cubic CsRbZnTe (cesium rubidium zinc telluride) (F-43m) by PBEsol+D3(BJ) → bulk modulus B$_0$ 17 GPa
rhombohedral ordered In$_{0.25}$Al$_{0.75}$As$_{0.25}$Sb$_{0.75}$ (R3m) by PBEsol → bulk modulus B$_0$ 54 GPa
rhombohedral Zr$_2$PtNiGe$_2$ (zirconium platinum nickel germanide) (R3m) by PBEsol → bulk modulus B$_0$ 154 GPa
TaW5Nb2 (I4/mmm) by PBEsol → bulk modulus B$_0$ 272 GPa
monoclinic CuZnInSe$_3$ (copper zinc indium selenide) (Cm) by LDA → bulk modulus B$_0$ 69 GPa
cubic Sc$_4$P$_3$N (Pm-3m) by HSE06 → bulk modulus B$_0$ 115 GPa
monoclinic MoTiGeSi$_3$ (C2) by PBEsol → bulk modulus B$_0$ 173 GPa
trigonal Mo$_3$TiC$_2$Sn$_2$ (P3m1) by PBEsol → bulk modulus B$_0$ 183 GPa